First-principles data

We ran PBE on zirconium molybdenum nitride (Zr2MoN3) (space group No. 71) and found that its mass density is 7.725 g/cm³, its average nearest-neighbor distance is 2.236 Å, its cell length a is 3.177 Å, its cell length b is 4.521 Å, its c lattice constant is 9.590 Å and its mean Zr-site bond distance (CN = 6) is 2.251 Å.
We ran rev-vdW-DF2 on InMgNH2 (space group No. 187) and found that its mass density is 2.729 g/cm³, its average nearest-neighbor distance is 2.182 Å, its cell length a is 3.447 Å, its c lattice constant is 9.175 Å and its mean Mg-site bond distance (CN = 6) is 2.309 Å.
In the lab, BAs (zincblende, F-43m) shows a density of 5.22 g/cm³ (300 K). We ran rev-vdW-DF2 on BAs (boron arsenide) (space group No. 187) and found that its mass density is 3.886 g/cm³, its average nearest-neighbor distance is 1.956 Å, its cell length a is 3.388 Å, its c lattice constant is 7.370 Å and its mean As-site bond distance (CN = 3) is 1.956 Å.
When TiSi3O8 (space group P2/m) is calculated with PBE, the mass density is 4.144 g/cm³, the average nearest-neighbor distance is 1.811 Å, the cell length a is 4.335 Å, the cell length b is 2.749 Å, the c lattice constant is 8.746 Å and the conventional-cell β is 90.09 degrees.
We ran PBE on titanium tantalum niobium nitride (TiTa2Nb2N5) (space group No. 160) and found that its mass density is 10.46 g/cm³, its average nearest-neighbor distance is 2.178 Å and its mean Ti-site bond distance (CN = 6) is 2.149 Å.
We ran r2SCAN on AgYSTe (space group No. 25) and found that its mass density is 5.713 g/cm³, its average nearest-neighbor distance is 2.670 Å, its cell length a is 4.426 Å, its cell length b is 5.156 Å, its c lattice constant is 4.540 Å and its mean Y-site bond distance (CN = 2) is 2.622 Å.
When SnAs2CSe5 (space group No. 156) is calculated with rev-vdW-DF2, the mass density is 5.788 g/cm³, the average nearest-neighbor distance is 2.634 Å, the cell length a is 3.798 Å, the c lattice constant is 15.51 Å and the mean Sn-site bond distance (CN = 6) is 2.912 Å.
In experiments on MnTe (hexagonal, P63/mmc), the density is 6.2 g/cm³. We ran PBEsol on MnTe (space group P63/mmc) (remark: not the ground state) and found that its mass density is 7.179 g/cm³, its average nearest-neighbor distance is 2.744 Å, its cell length a is 4.024 Å, its c lattice constant is 12.04 Å and its mean Mn-site bond distance (CN = 6) is 2.769 Å.
When Cs2NaGaCl6 (space group P4/mmm) is calculated with PBEsol, the mass density is 3.456 g/cm³, the average nearest-neighbor distance is 2.644 Å, the cell length a is 5.151 Å, the c lattice constant is 10.35 Å and the mean Na-site bond distance (CN = 4) is 2.575 Å.
In the lab, FeSi2 (β, Cmce) shows a density of 4.93 g/cm³ (300 K). When FeSi2 (iron disilicide) (space group No. 191) is calculated with PBE (remark: doubtful), the mass density is 5.076 g/cm³, the average nearest-neighbor distance is 2.417 Å, the cell length a is 4.087 Å, the c lattice constant is 2.533 Å and the minimum pair distance r_min around Fe sites is 2.533 Å.
We ran PBEsol on indium aluminum nitride (In3Al2N5) (space group No. 119) and found that its mass density is 5.853 g/cm³, its average nearest-neighbor distance is 2.034 Å, its cell length a is 3.352 Å, its c lattice constant is 23.65 Å and its mean N-site bond distance (CN = 4) is 2.057 Å.
In experiments on unstrained AgF (Fm-3m), the density is 7.076 g/cm³ (293 K). When rock-salt silver fluoride ((001)-plane biaxial strain: +2.25%) is calculated with PBE, the mass density is 6.576 g/cm³, the average nearest-neighbor distance is 2.432 Å, the shortest bond length from Ag to its first coordination sphere is 2.432 Å, the maximum first-shell bond length around silver is 2.566 Å and the out-of-plane strain normal to (001) is -3.073 %.
In the lab, HfSe2 (P-3m1) shows a density of 7.46 g/cm³. When HfSe2 (hafnium diselenide) (space group No. 225) is calculated with LDA, the mass density is 8.466 g/cm³, the average nearest-neighbor distance is 2.778 Å, the cell length a is 6.415 Å and the mean Se-site bond distance (CN = 4) is 2.778 Å.
We ran PBE on TaNbC2 (space group Cm) and found that its mass density is 10.63 g/cm³, its average nearest-neighbor distance is 2.264 Å, its cell length a is 7.816 Å, its cell length b is 3.054 Å, its c lattice constant is 7.820 Å and its conventional-cell β is 94.82 degrees.
When cadmium zinc oxide (CdZnO2) (space group No. 129) is calculated with rev-vdW-DF2, the mass density is 6.079 g/cm³, the average nearest-neighbor distance is 2.138 Å, the cell length a is 4.095 Å, the c lattice constant is 6.834 Å and the mean Cd-site bond distance (CN = 4) is 2.194 Å.
When Pb2MgTeO6 (space group No. 123) (P4/mmm configuration, 33% heteroatomic pairs) is calculated with PBE, the mass density is 8.167 g/cm³ and the average nearest-neighbor distance is 2.091 Å.
We ran PBEsol on Al3NPAs (space group No. 44) and found that its mass density is 3.260 g/cm³, its average nearest-neighbor distance is 2.182 Å, its cell length a is 3.688 Å, its cell length b is 3.693 Å and its c lattice constant is 15.02 Å.
When CuAu-ordered GaAlAs2 is calculated with PBEsol, the mass density is 4.450 g/cm³, the average nearest-neighbor distance is 2.461 Å, the cell length a is 4.025 Å, the c lattice constant is 5.678 Å and the minimum pair distance r_min around Ga sites is 2.467 Å.
We ran PBEsol on Nb2GaCo3 (space group P63/mmc) and found that its mass density is 9.286 g/cm³, its average nearest-neighbor distance is 2.471 Å, its cell length a is 4.853 Å, its c lattice constant is 7.580 Å and its mean Ga-site bond distance (CN = 6) is 2.388 Å.
When tetragonal NbSrO3 is calculated with PBEsol, the mass density is 5.882 g/cm³, the average nearest-neighbor distance is 2.146 Å, the cell length a is 5.653 Å, the c lattice constant is 8.074 Å and the minimum pair distance r_min around Nb sites is 2.016 Å.
When AlB2Sb3 (space group No. 164) is calculated with PBE+D3(BJ), the mass density is 5.598 g/cm³, the average nearest-neighbor distance is 2.180 Å, the cell length a is 3.627 Å, the c lattice constant is 21.55 Å and the mean Sb-site bond distance (CN = 3) is 2.431 Å.
We ran PBEsol on HfSnTi2O8 (space group P2) and found that its mass density is 5.711 g/cm³, its average nearest-neighbor distance is 1.946 Å, its cell length a is 5.449 Å, its cell length b is 5.460 Å, its c lattice constant is 5.756 Å and its conventional-cell β is 117.8 degrees.
We ran PBE on ruthenium niobium nitride (Ru3Nb2N5) (space group No. 166) and found that its mass density is 9.095 g/cm³, its average nearest-neighbor distance is 2.161 Å, its cell length a is 3.219 Å, its c lattice constant is 34.13 Å and its mean Ru-site bond distance (CN = 6) is 2.161 Å.
When Sb2Ga2PAs3 (space group R3m) is calculated with PBEsol, the mass density is 5.050 g/cm³, the average nearest-neighbor distance is 2.519 Å, the cell length a is 3.951 Å, the c lattice constant is 46.60 Å and the mean Sb-site bond distance (CN = 4) is 2.785 Å.